Simulation summary

gaseous CoBr3, name: cobalt tribromide; ωB97M-V//ωB97X-D3(BJ); multiplicity of the electronic ground state 5
non-crystalline In–Ga–Zn oxide with [In]:[Ga]:[Zn] = 2:1:3, In atom (bonded to 6 O; 2.72 Å from the defect) at interstitial H (charge -1; as a hydroxyl; nearest metals Zn at 2.5 Å, Zn at 2.6 Å, In at 2.7 Å, In at 2.9 Å and Zn at 2.9 Å); LAK on r2SCAN geometries (remark: such values missed their lab check, which had only other elements; a learned potential made the glass; it may ionize in a larger cell; metals trap two of the electrons, and in HSE06 such forms are almost never as stable as charge +1); ¹¹⁵In quadrupolar coupling constant C_Q -221 MHz